[r²SCAN] HfZrNbGeO8 [Pm] (remark: doubtful: it includes the strain energy of another functional's geometry): E_f = -2.89 eV atom⁻¹
[PET-OMAD-S (machine-learned potential)] GeSb2Te4 [R3m], isolated sheet, 1 monolayer (remark: doubtful: it includes the strain energy of another functional's geometry): E_f = -0.08 eV atom⁻¹
[vdW-DF-C09] LaTe3 [Cmcm]: density of electronic states g(E) within roughly 0.2 eV on either side of the Fermi level = 0.271 states/eV per atom
[revPBE+D3(BJ)] ordered Sb2S1.5Se1.5 [Pmc21], arsenic-for-selenium substitution (5-fold site), 1 of 12 replaced (remark: doubtful: it includes the strain energy of another functional's geometry): substitutional energy = 1.44 eV